Y₃InAlN₅ (R3m, #160) by LDA → hole mass (harmonic mean over directions) 0.635 m_e
Ga₂B₂N₃As (Imm2, #44) by HLE16 → hole mass (harmonic mean over directions) 0.741 m_e
BaSrHf₂O₆ (R3m, #160), same cell size and shape as BaSrTi₂O₆ by BEEF-vdW (remark: doubtful) → hole mass (harmonic mean over directions) 1.219 m_e
CsAlS₂ (C2/c, #15), uniaxially strained by -2.25% along [010] by HLE17 (remark: doubtful) → hole mass (harmonic mean over directions) 3.125 m_e
Al6AsP5 (Cm) by PBEsol → hole mass (harmonic mean over directions) 0.325 m_e
Na₃Cl₂Br (P3̄m1, #164) by TPSS → hole mass (harmonic mean over directions) 1.188 m_e
InAl7As7P (Cm), +3% biaxial strain in the (100) plane, other dimensions held by r2SCAN → hole mass (harmonic mean over directions) 0.261 m_e, energy relative to the unstrained cell 22.77 meV/atom, mean in-plane stress, positive in tension 4.932 GPa
NaLaZr₂O₆ (P4/mmm, #123) by SCAN (remark: doubtful) → hole mass (harmonic mean over directions) 1.687 m_e
Bi2Si2O7 (C2/m), +0.5% biaxial strain in the (001) plane by mBJ → hole mass (harmonic mean over directions) 1.037 m_e
Cs₂N₃I (P4/mbm, #127) by LDA (remark: doubtful) → hole mass (harmonic mean over directions) 1.358 m_e
Rb₂Al₂BiAsH₂ (Pm, #6), uniaxially strained by -2.4% along [010] by r2SCAN (remark: doubtful) → hole mass (harmonic mean over directions) 0.254 m_e
Y3ScO6 (R3), -1.6% uniaxial strain along [0001] by r2SCAN (remark: doubtful) → hole mass (harmonic mean over directions) 2.508 m_e